Calculated properties

HSE06 hybrid DFT run on low quartz (silicon(IV) oxide), chromium substitutional on silicon, spin state with total moment 3 μB for defect charge -1 and 4 μB for defect charge -2, metastable form of the defect at charge -2 (remark: such barriers missed their lab check, and real ones can be far lower) finished: ΔEb for electron capture, q = -1 (classical, from potential energy curves along the configuration coordinate) = 0.15 eV, Marcus barrier for electron capture in charge state -1 = 0.15 eV
DD-r²SCAN run on InGaZnO4 [P2/m], P on O's site, with its cations ordered, on the O site with 2 Ga + 2 Zn neighbours at a mean 2.03 Å, net spin 1 μB at charge +2 and 0 μB at charge +1 (remark: one charge is never the lowest (negative U); such barriers missed their lab check, and real ones can be far lower) finished: ΔEb for electron capture, q = +2 (classical, from potential energy curves along the configuration coordinate) = 0.29 eV, Marcus barrier for electron capture in charge state +2 = 0.34 eV, classical h⁺ capture barrier (CCD curve crossing, q_initial = +1) = 0.23 eV, Marcus barrier height for hole trapping at the defect with charge +1 = 0.15 eV
DD-r²SCAN run on zinc-blende SiGe, fluorine interstitial defect paired with a silicon vacancy, atomically ordered alloy, net magnetization 1 μB/cell (q = 0), 2 μB/cell (q = -1) (remark: the same atoms are lower as another defect; the spin is unsure; the carrier changes its orbital on the way; from an extrapolated curve; such barriers missed their lab check, and real ones can be far lower) finished: ΔEb for electron capture, q = 0 (classical, from potential energy curves along the configuration coordinate) = 0.38 eV, classical h⁺ capture barrier (CCD curve crossing, q_initial = -1) = 0.44 eV
HISS run on baddeleyite-type hafnium dioxide, sulfur substitutional on oxygen, O site surrounded by 3 Hf atoms averaging 2.08 Å away, m_tot(q = +6) = 0 μB, m_tot(q = +5) = 1 μB, q = +6 not in its ground-state configuration (remark: it has rearranged away from the named sites; the same atoms are lower as another defect; one charge is never the lowest (negative U); an unsure charge correction; one vibration describes it poorly; the host also self-traps holes; such barriers missed their lab check, and real ones can be far lower) finished: classical h⁺ capture barrier (CCD curve crossing, q_initial = +5) = 0.23 eV, Marcus barrier height for hole trapping at the defect with charge +5 = 0.11 eV
DD-r²SCAN run on monoclinic gallia, tellurium substitutional on oxygen, O site surrounded by 4 Ga atoms averaging 2.01 Å away, m_tot(q = +6) = 0 μB, m_tot(q = +5) = 1 μB, q = +5 not in its ground-state configuration (remark: it has rearranged away from the named sites; the same atoms are lower as another defect; one charge is never the lowest (negative U); an unsure charge correction; one vibration describes it poorly; the host also self-traps holes; such barriers missed their lab check, and real ones can be far lower) finished: classical h⁺ capture barrier (CCD curve crossing, q_initial = +5) = 0.10 eV
DD-r²SCAN run on wurtzite gallium mononitride, interstitial nitrogen, M_tot = 2 μ_B at q = +1, M_tot = 1 μ_B at q = 0 (remark: from an extrapolated curve; such barriers missed their lab check, and real ones can be far lower) finished: classical h⁺ capture barrier (CCD curve crossing, q_initial = 0) = 0.41 eV
r2SCAN meta-GGA run on 4H-SiC [P63mc], N on C's site next to interstitial H, on the quasi-cubic site of C, net spin 1 μB at charge +1 and 0 μB at charge 0 (remark: one charge is never the lowest (negative U); the carrier changes its orbital on the way; such barriers missed their lab check, and real ones can be far lower) finished: ΔEb for electron capture, q = +1 (classical, from potential energy curves along the configuration coordinate) = 1.34 eV, Marcus barrier for electron capture in charge state +1 = 1.60 eV, Marcus barrier height for hole trapping at the defect with charge 0 = 0.10 eV
HSE06 hybrid DFT run on monoclinic zirconium oxide, lithium substitutional on zirconium, M_tot = 0 μ_B at q = -1, M_tot = 1 μ_B at q = -2 (remark: one charge is never the lowest (negative U); one vibration describes it poorly; from an extrapolated curve; such barriers missed their lab check, and real ones can be far lower) finished: ΔEb for electron capture, q = -1 (classical, from potential energy curves along the configuration coordinate) = 0.09 eV, Marcus barrier for electron capture in charge state -1 = 0.01 eV